Within r²SCAN ΔSCF on r²SCAN+rVV10 geometries, an N atom (in C5H15N2Si; bonded to 2 C and Si; accepting an H bond from O) of the adsorbed product of the step O-H* + SiMe2(NMe2)2 → O-SiMe(NMe2)2* + CH4 on (101) face of alpha-cristobalite SiO2 carrying 4.9 hydroxyls per square nanometre as single silanols (areal coverage of 0.61 per square nanometer) (remark: not checked against measurements; the product may have lower forms) is found to have a N 1s photoemission peak shift on the binding-energy scale, taking N coordinated to 2 C and one Si in vapor-phase SiMe2(NMe2)2 as zero of 0.79 eV, a N 1s core-level shift in the initial-state approximation, referenced to N bonded to 2 C and Si in gaseous Me2Si(NMe2)2 of 1.48 eV and a N 1s final-state shift referenced to N bonded to 2 C and Si in the free Me2Si(NMe2)2 molecule of -0.69 eV.
An N atom (in Cl4H5HfN3Ta; bonded to 2 H, Ta and Hf) of the adsorbed product of the step Hf-N-H* + TaCl5 → Hf-N-TaCl4* + HCl (earlier: HfCl4 binds at N-H and loses Cl as HCl, then NH3 replaces the grafted group's Cl with NH2, releasing HCl (three times)) on (0001) face of beta-Si3N4 bearing 6.0 NH2 and 6.0 NH species per square nanometre (areal coverage of 0.67 per square nanometer) was studied in r²SCAN ΔSCF on r²SCAN+rVV10 geometries (remark: not checked against measurements; the product may have lower forms), where its N 1s chemical shift referenced to the nitrogen atom bonded to 3 H in the free NH3 molecule equals -3.80 eV, its initial-state contribution to the N 1s core-level shift relative to N bonded to 3 H in gas-phase NH3 equals -1.03 eV and its final-state relaxation contribution to the N 1s chemical shift from nitrogen bonded to 3 hydrogen atoms in the free NH3 molecule equals -2.77 eV.